Computed values

| crystal | symmetry | system | functional | result |
|---|---|---|---|---|
| Ge3SiC6 | R3m | - | r2SCAN+rVV10 | E_f 0.8 eV per atom |
| Ba4TiRu3O12 | R-3m | under 7.5 GPa pressure | AM05 | magnetization M 0.1 μB/atom |